Calculations on a magnesium-on-aluminum substitution in cubic spinel ZnAl₂S₄ with the study of a defect (r2SCAN, against HSE06's band edges, with one trapped carrier's self-interaction removed) yield a defect formation energy E_f (EF at midgap, most favorable chemical potentials) of 0.23 eV.